According to MACE-MPA-0 (machine-learned potential), EuNi4Sb2 (R-3m) has an energy of formation of -0.34 eV per atom.

At the optB88-vdW level, Li4YSc3Te8 (C2/m) shows an energy of formation of -1.26 eV per atom.

According to r2SCAN, Ti4Co2CuIn4 (P2/m) has an energy of formation of -0.24 eV per atom.

At the HSE06 level, Pt4Cu3 (I4/mmm) shows an energy of formation of -0.13 eV per atom.

At the HSE06 level, Co2NbGe2 (P4/mbm) (remark: doubtful: it includes the strain energy of another functional's geometry) shows an energy of formation of 0.07 eV per atom.

At the PBEsol+D3(BJ) level, carbonyl sulphide (COS) (R3m) shows an energy of formation of -0.46 eV per atom.

At the PBEsol level, SrGeBr6 (Fm-3m) shows an energy of formation of -1.04 eV per atom.

According to PBEsol, PtCuAl (Imma) has an energy of formation of -0.43 eV per atom.

At the HSE06 level, Al4NP2As (P3m1) (remark: doubtful: it includes the strain energy of another functional's geometry) shows an energy of formation of -0.62 eV per atom.

At the PBEsol level, AgTlGeF6 (F-43m) shows an energy of formation of -2.01 eV per atom.

At the PBEsol level, Ag2MgGeS4 (I-42m) shows an energy of formation of -0.40 eV per atom.

At the rVV10 level, Ti2SiPTe2 (P-4m2) shows an energy of formation of -0.62 eV per atom.

At the r2SCAN level, MgIn2Se2Te2 (C2) shows an energy of formation of -0.77 eV per atom.

According to MS-PBEl, Ru2Pt7 (P-31m) (remark: doubtful: it includes the strain energy of another functional's geometry) has an energy of formation of 0.00 eV per atom.

According to r2SCAN+rVV10, Nb2MoAs6 (C222) (remark: doubtful: it includes the strain energy of another functional's geometry) has an energy of formation of -0.16 eV per atom.

According to RPA@r2SCAN, carbon bisulfide (CS2) (P63/mmc) has an energy of formation of 1.74 eV per atom.

According to PET-OMat-S (machine-learned potential), CrMn2Br6 (C2/m) (remark: doubtful: it includes the strain energy of another functional's geometry) has an energy of formation of -0.89 eV per atom.

According to vdW-DF3-opt2, RuTe5 (Cmmm) has an energy of formation of 0.08 eV per atom.

At the SCAN level, HfZrCN (P4mm) shows an energy of formation of -1.58 eV per atom.

According to PBEsol, Ni2PdCuIn2 (P-6m2) has an energy of formation of -0.07 eV per atom.

According to PBEsol, Al4N2PAs (Cm) has an energy of formation of -0.61 eV per atom.

At the optPBE-vdW level, C12H12Br12 (P-1) (remark: doubtful: it includes the strain energy of another functional's geometry) shows an energy of formation of -0.10 eV per atom.

At the PBEsol level, Sn3Se2Te (P2/m) shows an energy of formation of -0.38 eV per atom.

At the LDA level, CaMgCu2Sb2 (P-3m1) shows an energy of formation of -0.47 eV per atom.

According to RPA@r2SCAN, Co6ZrSi4 (P-6m2) (remark: doubtful: it includes the strain energy of another functional's geometry) has an energy of formation of -0.49 eV per atom.

At the LDA level, Mn5Au3 (P4/mmm) (remark: not the ground state; doubtful: it includes the strain energy of another functional's geometry) shows an energy of formation of 0.45 eV per atom.

At the WC level, Sn4HgSe5 (I4/mmm) (remark: doubtful: it includes the strain energy of another functional's geometry) shows an energy of formation of -0.45 eV per atom.

At the MACE-MPA-0 (machine-learned potential) level, BeGeN2 (I-42d) shows an energy of formation of -0.68 eV per atom.

At the r2SCAN level, Sr2AuBiO6 (C2/m) shows an energy of formation of -1.77 eV per atom.

According to r2SCAN, Hf2MoC2N (Imm2) has an energy of formation of -1.00 eV per atom.

At the r2SCAN level, CdLa2MnO6 (R3) (R3 order with 57% unlike pairs) shows an energy of formation of -2.71 eV per atom.

At the PBEsol level, PtCu6In (P-6m2) shows an energy of formation of -0.06 eV per atom.